Within HSE06, tetragonal CdO (cadmium oxide) (space group No. 87) ([100] axis strained by +3.6%, remaining dimensions unchanged) is found to have a lowest optical phonon frequency at Γ (imaginary shown as negative) of 50.54 cm^-1.
CdB2PbO6 (space group R-3) (+1.2% biaxial strain in the (10-10) plane) was studied in r²SCAN, where its lowest optical phonon frequency at Γ (imaginary shown as negative) equals 113.6 cm^-1, its average ε_∞ equals 4.118 and its polarization-averaged long-wavelength refractive index equals 2.029.
La2Hf2O7 (space group C2/m) was studied in HSE06, where its lowest optical phonon frequency at Γ (imaginary shown as negative) equals 81.26 cm^-1.
triclinic Lu3CuO6 (space group No. 2) was studied in PBEsol, where its lowest optical phonon frequency at Γ (imaginary shown as negative) equals 77.46 cm^-1.